Calculated properties

Calculations on interstitial Zr in diamond cubic Si [Fd-3m] (charge +1, spin 3/2, about Td symmetry, nucleus: Si with 4 Si at 2.35 to 2.36 Å, 6.1 Å from the atom with the most spin, mean of 24 alike) with PBEsol on HSE06 geometries yield a net spin on the atom (in its Voronoi cell) of 0.014 electrons.